According to PBEsol ΔSCF on r2SCAN+rVV10 geometries, a surface In atom (bonded to 3 P, and to N of the adsorbate; 0.3 Å below the adsorbate-free surface's top heavy atom) beside intact adsorbed SiMe3(NMe2) on bare, unpassivated (110) InP (coverage 0.68 per nm²) (remark: its lab check passed, but had no case like this) has an In 3d5/2 chemical shift referenced to the substrate's own In 3d5/2 line of 0.04 eV.